Simulation summary

compound & symmetry & functional & result & lab value \\
\hline
Fe2O3 & No. 141 & r²SCAN+U & maximum local magnetic moment 3.91 μB; spontaneous magnetization 1.04 T; energy by which FM order is favored over the best competing order -168 meV per magnetic atom & Fe2O3 (α, corundum, R-3c): ordered moment = 5 μB (for Fe, approximate, neutron diffraction); Fe2O3 (γ): saturation magnetisation = 0.52 T (298 K) \\
Mg3MoN4 & No. 2 & DFT-PBEsol & bulk modulus 148 GPa & - \\
MnCoGa & No. 119 & DFT-r2SCAN & bulk modulus 116 GPa & - \\
InGeO & C2/m & DFT-r2SCAN & E_f -1.02 eV/atom & - \\
MoS3 & No. 2 & DFT-r2SCAN & calculated VBM–CBM gap 1.21 eV & - \\
CuHgO2 & C2/m & r²SCAN+U+rVV10 & E_f -0.61 eV/atom & - \\
Al3TcO6 & No. 13 & DFT-r2SCAN & mean atomic volume 9.1 Å3/atom & - \\
Sr2MnAuTe2F3 & No. 166 & r²SCAN+rVV10 & calculated density 6.18 g/cc; ΔE vs. competing phases 94 meV per atom; cohesive energy Ec 4.50 eV/atom & - \\